1. hafnium zirconate (Pc), oxygen self-interstitial (O$_{i}$), total magnetization (μB): 0 for q = +2, 1 for q = +1, metastable minimum for q = +1: DFT-r2SCAN (remark: one charge is never the lowest (negative U); from an extrapolated curve; such values missed their lab check) ΔE$_{rel}$ at q = +2, initial geometry q = +1 4.36 eV, Huang–Rhys S of the final charge state +2 after a vertical transition at the geometry of charge state +1 68
2. gaseous Mo(MeCp)(CO)2, name: dicarbonyl(methylcyclopentadienyl)molybdenum: G0W0@ωB97X-D3(BJ)//ωB97X-D3(BJ) (remark: not checked against measurements) electron binding energy of occupied level 7, numbered downward from the highest with degenerate levels taken together 13.2 eV, electron binding energy of occupied level 8, numbered downward from the highest with degenerate levels taken together 13.5 eV, electron binding energy of occupied level 9, numbered downward from the highest with degenerate levels taken together 14.0 eV, electron binding energy of occupied level 10, numbered downward from the highest with degenerate levels taken together 14.1 eV, electron binding energy of occupied level 11, numbered downward from the highest with degenerate levels taken together 14.5 eV, electron binding energy of occupied level 12, numbered downward from the highest with degenerate levels taken together 14.6 eV
3. one S atom on free-standing monolayer 1H-MoS2 with two S vacancies, one in each face and as close as they can be, at the TS for diffusion through the layer: rev-vdW-DF2 on r2SCAN+rVV10 geometries (remark: bonds of the sheet break open; changing places with one of the sheet's atoms may be far easier) net spin magnetic moment μ$_{s}$ 2 μ_B
4. 3C-carborundum, pair made of boron on the silicon site and boron on the carbon site (BSi–BC), 3C polytype, defect charge +1, C_3v-symmetric configuration: DFT-r2SCAN (remark: may depend on the cell's size and k-points) ⟨d(B–C)⟩ over 3 C neighbours of the defect B closest to C 1.644 angstrom, ⟨d(B–Si)⟩ over 3 Si neighbours of the defect B closest to Si 1.944 angstrom, total magnetic moment (spin contribution) 1 μ_B
5. zinc-blende gallium monoarsenide, pair made of a gallium vacancy and tellurium on the arsenic site (VGa–TeAs), most favourable atomic arrangement for each defect charge: DFT-HSE06 relaxation volume in charge state -2 with the Fermi level at the valence band maximum -5.5 Å3, Ω$_{rel}$ for q = -2 with E$_{F}$ at the conduction-band minimum -43.0 Å3, slope of defect formation energy vs. (001) biaxial tensile strain, charge state -2, Fermi level at VBM 29 meV/%, rate of change of the formation energy with uniaxial-stress tensile strain along [110], q = -2, Fermi energy at the valence band edge, lowest value over orientations 9 meV/%, formation energy change per unit tensile strain under [110] uniaxial stress, highest value over orientations, q = -2, E$_{F}$ at the valence band maximum 19 meV/%
6. tetragonal BaTiO3 (P4mm), Cd on Ti's site: DFT-HSE06 (remark: the perfect host is probably unstable at 0 K; a further charge may be stable) maximum stable charge state 0.00 e, lowest stable charge state -2 e
7. surface of dried amorphous SiO$_{2}$, with exposed Si atoms under strain and 1.4 free OH per square nanometre, C atom (bonded to 3 H and O; one of 3 alike) of intact adsorbed Si(nPr)(OMe)3, areal coverage of 0.69 per square nanometer: r2SCAN ΔSCF on r2SCAN+rVV10 geometries (remark: not checked against measurements; one small patch, and a learned potential made the glass; the surface is metastable, as it has a lower form) core-level C 1s binding-energy shift (relative to C bonded to 3 H and O in gaseous Si(nPr)(OMe)3, a mean over 3 such atoms) 0.69 eV, initial-state part of the C 1s shift (relative to C bonded to 3 H and O in gaseous Si(nPr)(OMe)3, a mean over 3 such atoms) 1.45 eV, final-state (screening) part of the C 1s shift (relative to C bonded to 3 H and O in gaseous Si(nPr)(OMe)3, a mean over 3 such atoms) -0.76 eV
8. (2×1)-reconstructed Si(100) surface with each dimer atom capped by a single H, etch step F2(g) → F (on a further Si and a further Si) + F (on the site's own Si), with the surface's Si-Si parted (the first reaction of F2 near the Si-Si dimer bond of (*Si)2(*SiH)SiH; biaxially strained by +2%), in-plane cell area of 1.23 nm²: r2SCAN+rVV10 (remark: its k-points omit Γ, so the gap may be too wide) HOMO level of the slab before the etch step (E$_{vac}$ = 0) -5.44 eV, slab conduction band minimum (CBM) including surface states, relative to vacuum, before reaction -3.79 eV
9. amorphous InGaZnO_x (In/Ga/Zn molar ratio 1/1/2), Ga atom (bonded to 4 O; 2.32 Å from the defect) at an O vacancy (charge +2; the missing O was bonded to 1 In, 1 Ga and 1 Zn; nearest metals In at 2.2 Å, Ga at 2.3 Å, Zn at 2.4 Å, Zn at 3.2 Å and Zn at 3.3 Å): LAK on r2SCAN geometries (remark: such values missed their lab check; a learned potential made the glass) C_Q(⁷¹Ga) 38.3 MHz
10. clean wurtzite ZnO(10$\bar{1}$0), ordered monolayer of the phosphonic acid C2H7O3P (R-PO(OH)2 → RPO3H* + H*, R = ethyl, H* on a surface anion), grafting density 3.98 molecules/nm², 2 per simulation cell: BEEF-vdW on rev-vdW-DF2 geometries (remark: this kind of calculation missed its lab check; such changes were mostly too negative; a proton has passed between the heads, so the equation gives their average form) work function change upon coating (vacuum level shift, no band bending) -0.11 eV
11. the reaction Ru(dmbd)(CO)3* → Ru(CH3C(CH)C(CH2)CH3)(CO)3* + H* on Ru(0001) precovered with 3.8 NH per nm², 1.59 nm² cell, dmbd: 2,3-dimethylbutadiene: harmonic transition-state theory on optB88-vdW//rev-vdW-DF2 (remark: the same calculation in rev-vdW-DF2 missed its lab check on clean surfaces' barriers; a ligand is bound by another atom than usual; DFT didn't follow the whole path; may be too fast, as any rise to the separated fragments isn't counted) log10 of the rate constant of the forward reaction in s⁻¹ at 200 °C 8.4, log10 of the rate constant of the forward reaction in s⁻¹ at 300 °C 9.3, log10 of the rate constant of the forward reaction in s⁻¹ at 400 °C 10.0
12. reaction Al(N(CH3)2)3* → Al(N(CH3)2)2* + N(CH3)2* on Al-terminated θ-CuAl2(001) precovered with 15.9 Al per nm², A = 1.83 nm²: harmonic transition-state theory on rev-vdW-DF2 (remark: this method missed its lab check on clean surfaces' barriers; an adsorbed state may be short-lived; the surface itself rearranges; may be too fast, as any rise to the separated fragments isn't counted) log10 of the rate constant of the forward reaction in s⁻¹ at 200 °C 6.9, log10 of the rate constant of the forward reaction in s⁻¹ at 300 °C 8.0, log10 of the rate constant of the forward reaction in s⁻¹ at 400 °C 8.8
13. RuAl(110)/O-terminated α-quartz SiO$_{2}$(0001) coincidence interface with W substituted on Ru sites, 1.26 nm² of interface per solute atom, surface cell ratio 10:6, relative rotation 0°, residual SiO$_{2}$ strain 1.1% / -1%: DFT-r2SCAN (remark: not checked against measurements; an idealized interface, with no sites tried inside the SiO2; the partner has distorted; may not be fully relaxed; the host has moments that may be an artifact; the interface was relaxed in a higher electronic state) solute segregation energy to the energetically preferred site from a substitutional site in bulk RuAl (negative if bound) -2.56 eV
14. amorphous InGaZnO_x (In/Ga/Zn molar ratio 5/1/6), O atom (of a hydroxyl; neighbours Zn at 2.02 Å (which has 4 O), Zn at 2.04 Å (5 O), In at 2.42 Å (5 O); H at 0.981 Å; 0.98 Å from the defect) at interstitial H (charge -1; as a hydroxyl; nearest metals Zn at 2.3 Å, Zn at 2.6 Å, In at 2.7 Å, In at 2.9 Å and In at 2.9 Å): HSE06 on r2SCAN geometries (remark: such values missed their lab check; a learned potential made the glass; it may ionize in a larger cell; metals trap two of the electrons, and in HSE06 such forms are almost never as stable as charge +1; includes a lasting rearrangement of the glass) ¹⁷O QCC (C_Q) -5.60 MHz, η$_{Q}$ 0.38
15. clean α-Al$_{2}$O$_{3}$(0001) surface, O atom (bonded to C; one of 3 alike) of intact adsorbed dicobalt hexacarbonyl tert-butylacetylene, areal coverage of 0.73 per square nanometer: r2SCAN ΔSCF on r2SCAN+rVV10 geometries (remark: its lab check passed, but had no case like this; a bond of the surface opens; less sure, as electrons probably drifted into a level that the hole pulls down) O 1s BE (vs. E$_{vac}$ of the adsorbate-free surface, one-point calibration to experiment) 539.49 eV, O 1s core-level shift with respect to the substrate line 4.15 eV, O 1s XPS shift due to final-state effects, measured from the substrate's own peak -0.10 eV
16. ZrO$_{2}$($\bar{1}$11) (monoclinic, hydroxylated, bridging OH at 4.5 nm⁻²), W atom (bonded to 6 F, and to 2 O of the surface) of intact adsorbed WF6, areal coverage of 0.75 per square nanometer: HSE06 ΔSCF on r2SCAN+rVV10 geometries (remark: not checked against measurements; a bond of the surface opens; less sure, as electrons probably drifted into a level that the hole pulls down; less sure for a transition metal in a compound) W 4f7/2 core-level shift with respect to W bound to 6 F atoms in gaseous WF$_{6}$ -3.86 eV
17. free-standing (11$\bar{2}$0) film of hexagonal La$_{2}$O$_{3}$, space group P-3m1, 12 cation layers thick, orientation given in the axes of a 3.9 × 3.9 × 6.1 Å cell, both faces clean: r2SCAN+rVV10 (remark: not checked against measurements; the k-mesh can miss a band edge) EA (bulk band edge, mean of both faces) 0.14 eV
18. amorphous InGaZnO_x (In/Ga/Zn molar ratio 3/1/1), O atom (bonded to 3 In and 1 Zn; 3.39 Å from the defect) at interstitial H (charge -1; as a hydroxyl; nearest metals Zn at 2.5 Å, In at 2.6 Å, In at 2.6 Å, Ga at 2.6 Å and In at 2.9 Å): LAK on r2SCAN geometries (remark: such values missed their lab check; a learned potential made the glass; metals trap two of the electrons, and in HSE06 such forms are almost never as stable as charge +1; includes a lasting rearrangement of the glass) ¹⁷O QCC (C_Q) 1.75 MHz
19. amorphous Ga-Zn oxide (Ga:Zn = 1:5), Ga atom (with a share of the trapped electrons; neighbours O at 1.88, 1.88 and 1.95 Å; nearest metal Ga at 2.50 Å; 1.79 Å from the defect) at an O vacancy with one H 2.3 Å away (charge -1; as H on metal; the missing O was bonded to 2 Ga and 1 Zn; the metals nearest to the vacant site are Ga at 1.6 Å, Ga at 1.8 Å, Zn at 2.5 Å, Zn at 2.9 Å and Zn at 3.3 Å): LAK on r2SCAN geometries (remark: such values missed their lab check; a learned potential made the glass; metals trap two of the electrons, and in HSE06 such forms are almost never as stable as charge +1) C_Q(⁷¹Ga) -18.5 MHz, η$_{Q}$ 0.30
20. wurtzite ZnO with Be on 8.33% of the cation sites, (0001) film at +3% biaxial strain, one quasi-random Zn44Be4O48 cell, lowest unconstrained path found for polarization reversal in 48 formula units: HSE06 on r2SCAN+rVV10 geometries (remark: not checked against measurements) polarization switching barrier 46.2 meV per formula unit
21. low-density amorphous InGaZnO$_{4}$ (4.75 g/cm³), Zn atom (bonded to 3 O and 1 H; to 4 O without the defect; 1.95 Å from the defect) at an O vacancy holding two H (charge 0; as two H on metals; the missing O was bonded to 2 In, 1 Ga and 1 Zn; nearest metals In at 2.0 Å, Ga at 2.3 Å, Zn at 2.6 Å, In at 2.6 Å and Zn at 3.5 Å): DFT-r2SCAN (remark: not checked against measurements; a learned potential made the glass; includes a lasting rearrangement of the glass; with the core hole its sign may differ) initial-state Zn 1s core-level binding energy shift relative to the Zn average in the defect-free film 0.32 eV, ΔE$_{B}$(Zn 1s, initial state) with respect to the same site in the defect-free cell 0.51 eV
22. bare Pt(111) slab, surface Pt atom (bonded to 9 Pt, and to B of the adsorbate; 0.1 Å above the adsorbate-free surface's top heavy atom; one of 2 alike) beside the adsorbed product of the step BCl3 → BCl2* + Cl*, areal coverage of 0.94 per square nanometer: r2SCAN on r2SCAN+rVV10 geometries (remark: the program warned about the relaxation's electronic state; the product may have lower forms) net Bader charge of the platinum atom in the ground state -0.18 e, Bader charge on Pt in the core-hole state, including the charge of the hole -0.10 e
23. zinc-blende gallium monophosphide, Sn$_{i}$ migration, path: the lowest for long-range travel, charge +2: DFT-HSE06 (remark: a rival form or path lies close; not checked against measurements) ΔP$_{min}$, lowest principal value of the transition-state elastic dipole tensor less the orientational average of the ground-state one (P > 0 for expansion) -3.7 eV, middle principal value of the elastic dipole difference between the transition state and the orientational average of the ground state, positive for expansion 0.4 eV, max. principal value of the migration dipole tensor, transition state minus orientational average of the ground state (> 0 for expansion) 2.0 eV
24. 2H-moly disulfide (P6$_{3}$/mmc), pair made of a sulfur vacancy and carbon on the sulfur site (VS–CS), 2H polytype, at the measured lattice, charge 0, C3v symmetry, local vibrational mode: the highest of 2, 2-fold degenerate: DFT-r2SCAN mode frequency (harmonic) 739 cm⁻¹, harmonic vibrational wavenumber (fewer displacements, as in the comparison of functionals) 741 cm⁻¹, vibrational frequency in the harmonic approximation with the defect's C labelled as ¹³C rather than ¹²C 712 cm⁻¹